Simulation summary

UAu2 [P6/mmm], (10-10) surface, 16.6 Å film
functional: rVV10
remark: not the ground state; doubtful: it includes the strain energy of another functional's geometry
E_surf: 1.5 J/m^2

Nb3Rh7 [C2/m], (100) surface, 6.9 Å film
functional: OFR2
remark: doubtful: it includes the strain energy of another functional's geometry
E_surf: 2.5 J/m^2

Cs2Li3At5 [C2/m], (010) surface, 4.8 Å film
functional: HSEsol
remark: doubtful: it includes the strain energy of another functional's geometry
E_surf: 0.1 J/m^2

IrNi3CuAl5(110) slab [P4mm], t_film = 4.1 Å
functional: hybrid DFT (HSE06)
remark: doubtful: it includes the strain energy of another functional's geometry
E_surf: 1.7 J/m^2

Hf2AlC MAX phase [P63/mmc], (10-10) surface, 11.2 Å film
functional: hybrid DFT (HSE06)
remark: doubtful: it includes the strain energy of another functional's geometry
E_surf: 2.6 J/m^2

YPdZn(10-10) slab [P-62m], t_film = 18.7 Å
functional: WC
remark: doubtful: it includes the strain energy of another functional's geometry
E_surf: 1.7 J/m^2

RhAsS(010) slab [Pca2_1], t_film = 5.8 Å
functional: DFT (r2SCAN)
E_surf: 1.4 J/m^2

AuCu2InSn4(10-10) slab [P-3m1], t_film = 11.3 Å
functional: PET-OMAD-S (machine-learned potential)
E_surf: 0.7 J/m^2

TiTa(010) slab [Cmmm], t_film = 8.0 Å
functional: HISS
remark: doubtful: it includes the strain energy of another functional's geometry
E_surf: 1.6 J/m^2

MgTiNi(100) slab [P4/nmm], t_film = 7.5 Å
functional: DFT (r2SCAN)
E_surf: 1.8 J/m^2

GaAlTe3(010) slab [Cc], t_film = 18.9 Å
functional: DFT-LDA
remark: doubtful: it includes the strain energy of another functional's geometry
E_surf: 0.4 J/m^2

Zr2TiNi [P4mm], (110) surface, 6.5 Å film
functional: EAM (force field)
E_surf: 1.6 J/m^2

BaAl2Ge2 [I4/mmm], (100) surface, 6.4 Å film
functional: MACE-MPA-0 (machine-learned potential)
E_surf: 0.7 J/m^2

BaIrSnGe(100) slab [P4/nmm], t_film = 10.5 Å
functional: DFT (r2SCAN)
E_surf: 0.7 J/m^2

In2GaAsSb2(100) slab [I-4m2], t_film = 6.6 Å
functional: DFT (r2SCAN)
E_surf: 0.5 J/m^2

MnFe4PtNi2(010) slab [Cm], t_film = 4.1 Å
functional: PET-OMat-S (machine-learned potential)
E_surf: 2.1 J/m^2